When VTiHfSe6 (#8) (+3% uniaxial strain parallel to [010]) is calculated with BEEF-vdW, the volume per atom is 25 Å^3/atom.
When Mo2TiZrS8 (#187) is calculated with rev-vdW-DF2, the E_form is -1.2 eV atom⁻¹.
We ran hybrid DFT (HSE06) on Tl2Se (P-3m1) and found that its calculated E_g is 0.0 eV.
We ran AM05 on Sc2AsSb (#194) and found that its E_form is -1.2 eV atom⁻¹.
We ran DFT (r2SCAN) on Pd3Au4Mn2 (#12) (remark: not the ground state) and found that its calculated E_g is 0.0 eV.
We ran DFT (r2SCAN) on Hg2Cd3Se5 (#160) and found that its E_form is -0.5 eV atom⁻¹.
When CuNaI6 (#2) is calculated with PET-OMAD-S (machine-learned potential), the bulk modulus K is 8 GPa.
When Co3Ag2Cu2 (Cm) (at 10 GPa) is calculated with PBEsol+DMFT, the calculated E_g is 0.0 eV.
We ran MACE-MPA-0 (machine-learned potential) on rutile SnO2 (+3% biaxial strain in (100), no Poisson relaxation) and found that its strain energy is 27.37 meV per atom and its average in-plane stress (tensile positive) is 10.93 GPa.
When ZrNb2Mn (P4/mmm) (+4.5% uniaxial strain along [110]) is calculated with DFT (r2SCAN), the lattice constant a is 3.112 Å, the theoretical density is 7.903 g/cm3, the mean NN distance is 2.691 Å, the shortest Nb–neighbor distance in the first coordination shell is 2.587 Å, the longest Nb bond length in the first coordination shell is 3.117 Å and the mean strain normal to the load axis is -1.915 %.
When CuSc3O (#63) is calculated with DFT-PBEsol, the volume per atom is 16 Å^3/atom.
We ran DFT-PBEsol on murdochite-type MnMg6O8 (-0.5% uniaxial strain parallel to [001]) and found that its theoretical density is 3.740 g/cm3, its mean NN distance is 2.003 Å, its shortest O–neighbor distance in the first coordination shell is 1.909 Å, its longest O bond length in the first coordination shell is 2.102 Å and its mean strain normal to the load axis is 0.119 %.
We ran rMS-RPBEl on TiNb2Ba3O9 (#164) and found that its density of states within about 0.4 eV of the Fermi energy is 0.238 states/eV per atom.
When MgZnSiAl2 (I4mm) (on the lattice of MgZnGaAl2) is calculated with DFT (r2SCAN), the mean NN distance is 2.585 Å and the avg. NN distance at the Si site (5 neighbors) is 2.543 Å.
When In4Ni4Ru3FeMn4 (#215) is calculated with AM05, the magnetic moment is 1.1 μB/atom.
We ran SCAN+rVV10 on Sn4AgPd (#123) and found that its volume per atom is 24 Å^3/atom.
When AlCuTi2 (#11) (+2.4% [100] uniaxial strain, lateral dimensions fixed) is calculated with EAM (force field) (remark: doubtful: it relaxed to a cell whose proportions differ from the given one's by over 8%), the strain energy is 2.667 meV per atom and the tension-positive uniaxial stress is 2.160 GPa.
We ran MS-B86bl on AlGaIn5Sb7 (#160) and found that its calculated E_g is 0.0 eV.
We ran hybrid DFT (HSE06) on Pb3Hg2Te5 (R-3m) and found that its calculated E_g is 0.0 eV.
When Nb2ZrCaO8 (#119) ([110]–[001] shear strain: +1.5%) is calculated with DFT (r2SCAN), the median optical transition energy E_med is 8.085 eV, the strain energy is 0.222 meV per atom and the tangential stress is 0.348 GPa.
When Zn2GaFe5 (#123) is calculated with DFT-PBEsol, the theoretical density is 8.447 g/cm3, the mean NN distance is 2.548 Å, the lattice constant a is 5.103 Å, the cell parameter along the c axis is 7.243 Å and the avg. NN distance at the Zn site (8 neighbors) is 2.553 Å.
When Au3Pd2La2 (#12) (under biaxial strain of -1.5% in the (010) plane) is calculated with PBEsol+DMFT, the calculated E_g is 0.0 eV.
When Fe6Co2PdNi (P4mm) is calculated with DFT-PBEsol, the volume per atom is 12 Å^3/atom.
We ran DFT-PBEsol on Hf2NbMn3 (R-3m) and found that its bulk modulus K is 184 GPa.
When Cu4SrSb4 (#87) is calculated with PET-OMAD-S (machine-learned potential), the Hill shear modulus is 19.32 GPa, the E_VRH is 52.07 GPa, the stiffness matrix element C11 is 93.36 GPa, the stiffness matrix element C12 is 29.19 GPa, the stiffness matrix element C13 is 42.18 GPa and the stiffness matrix element C33 is 101.4 GPa.
We ran DFT-PBEsol on MnRu2 (#164) (remark: not the ground state) and found that its magnetic moment is 0.9 μB/atom.
We ran MACE-MPA-0 (machine-learned potential) on Al4InPAs4 (#160) (remark: without LO-TO splitting) and found that its highest phonon wavenumber at q = 0 (without LO–TO splitting) is 413 cm⁻¹.
When Pb3CdSnS5 (R3m) is calculated with hybrid DFT (HSE06), the calculated E_g (direct) is 0.782 eV.
We ran hybrid DFT (HSE06) on LiK2Rb3Sb2 (#166) and found that its average electron effective mass is 0.16 m_e.
We ran DFT (r2SCAN) on AlPd7 (#139) and found that its density of states within about 0.2 eV of the Fermi energy is 1.046 states/eV per atom.
We ran r2SCAN+rVV10 on SnC2N2Se2 (P-1) and found that its average electron effective mass is 1.19 m_e.
We ran DFT (r2SCAN) on chalcopyrite CdGeAs2 (I-42d) and found that its stiffness matrix element C44 is 41.81 GPa, its ν_VRH is 0.284, its longitudinal sound velocity v_l (polycrystalline) is 4.318 km s⁻¹, its transverse sound velocity v_t of the polycrystalline aggregate is 2.370 km s⁻¹ and its Debye temperature (elastic) is 267.9 K. In experiments on it, the C44 is 42.1 GPa (chalcopyrite, single crystal, 290 K, ultrasonic wave velocity), the Poisson's ratio is 0.32, the longitudinal speed of sound is 3.78 km/s and the Debye temperature is 240.9 K (chalcopyrite, calorimetric, extrapolated to 0 K).